Calculated properties

According to r²SCAN, ZnB4O7 (Cmcm) (at 600 K) has a frequency below which heat is carried in 100 nm grains (50%) of 136 cm-1 and a frequency below which heat is carried in 100 nm grains (90%) of 639 cm-1.

At the r²SCAN level, SrSi6N8 (Imm2) (at 300 K) shows a frequency below which heat is carried in 100 nm grains (50%) of 257 cm-1 and a frequency below which heat is carried in 100 nm grains (90%) of 454 cm-1.

According to r²SCAN, BaGa2SiS6 (P1) (at 300 K) has a frequency below which heat is carried in 100 nm grains (50%) of 40 cm-1 and a frequency below which heat is carried in 100 nm grains (90%) of 182 cm-1.

At the r²SCAN level, CaLu2O4 (Pnma) (at 300 K) shows a frequency below which heat is carried in 100 nm grains (50%) of 80 cm-1 and a frequency below which heat is carried in 100 nm grains (90%) of 211 cm-1.

According to r²SCAN, NiHf2S4 (Cm) (at 600 K) has a frequency below which heat is carried in 100 nm grains (50%) of 56 cm-1 and a frequency below which heat is carried in 100 nm grains (90%) of 107 cm-1.

At the r²SCAN+rVV10 level, RbKZn2Sb2 (P-3m1) (at 300 K) shows a frequency below which heat is carried in 100 nm grains (50%) of 58 cm-1 and a frequency below which heat is carried in 100 nm grains (90%) of 125 cm-1.

According to r²SCAN+rVV10, CaIn2As2 (R-3m) (at 600 K) has a frequency below which heat is carried in 100 nm grains (50%) of 53 cm-1 and a frequency below which heat is carried in 100 nm grains (90%) of 142 cm-1.

According to r²SCAN+rVV10, ZrGeTeSe3 (Cmc2_1) (at 300 K) has a frequency below which heat is carried in 100 nm grains (50%) of 50 cm-1 and a frequency below which heat is carried in 100 nm grains (90%) of 99 cm-1.